Calculated properties

DFT-r2SCAN gives Sr2Mo2O5 (space group I4/mmm) a largest atomic moment of 1.00 μB.

DFT-r2SCAN predicts that Ti₃InS₆ (space group P-31m) has a formation energy of -1.38 eV per atom.

DFT-r2SCAN predicts that WSrBS₅ (space group Pc) has a net magnetic moment of 0.00 μB per atom.

DFT-r2SCAN predicts that Mn6InSb (space group P-6m2) has a largest atomic moment of 3.96 μB, a magnetisation of 0.68 T, a size of the spin polarisation at Fermi level of 12 % and a lead of parallel spins over the best other order of -37 meV per magnetic atom.

DFT-r2SCAN predicts that OsFeO₄ (space group P2/c) has a density of 7.23 g/cm³, an energy above competing phases of 96 meV/atom and a cohesive energy of 5.30 eV/atom.

DFT-r2SCAN gives Nb3C (space group P-31m) a density of 7.79 g/cm³, an energy above competing phases of 130 meV/atom, a cohesive energy of 7.04 eV/atom and a states at Fermi level of 0.59 per eV per atom.

r2SCAN+rVV10 predicts that CrGa₃Te₆ (space group P-1) has a largest atomic moment of 3.26 μB, a magnetisation of 0.00 T and a lead of parallel spins over the best other order of -9 meV per magnetic atom.

DFT-r2SCAN gives Gd2NbO5 (space group P4mm) a formation energy of -3.27 eV per atom.